Calculated properties

1. BiSbS3 (space group Cm), on the lattice of BiSbSe3: PBE+D3(BJ) mean distance to the closest neighbouring atom 2.567 angstrom, mean first-shell distance ⟨R⟩ for the S site 2.733 angstrom
2. NiSe (space group Fm-3m), +1% biaxial strain in the (001) plane: PBE density of states N(E) averaged over approximately E<sub>F</sub> ± 0.2 eV 0.797 states/eV per atom, ⟨v<sub>F</sub>⟩ 6.585 10⁵ m/s, strain energy per atom 2.477 meV/atom, average in-plane stress (tensile positive) 2.279 GPa